Formula; Space group; Case; Functional; Result
antiferrodistortive SrTiO₃; -; As_O (6-fold site), 1/24 substitution; HISS; "calculated gap between filled and empty levels 0.000 eV; net spin moment of the cell 1 μB; largest spin moment on one atom 0.455 μB"
In₇P₆Sb; No. 8; Mg_In (site 5 of 7), 1/21 substitution; DFT-HSE06; calculated gap between filled and empty levels 0.000 eV